[r2SCAN meta-GGA] cubic BAs (space group F-43m), Be on B's site, charge -1 (remark: such values missed their lab check, which had only other elements; one k-point can split like atoms by about 0.3 eV): ΔE_B(B 1s) relative to the perfect crystal (initial state, mean of 11 atoms 3.4 Å from the defect centre) = -0.44 eV